Compound  System  Theory  Remark  Binding energy (positive if bound) relative to interstitial F 5.1 Å into the GaN (Fermi level at the VBM of GaN) [eV]
interfacial N dangling bond backed by three Ga, with F added, in Al2O3/GaN(0001)  1.3 Å into the GaN from interface 2, the N face, (000-1), of GaN against Al2O3  hybrid DFT (HSE06)  one site in one model; the site was built around H, so may be tight; a lower structure may be missing; not checked against measurements  2.04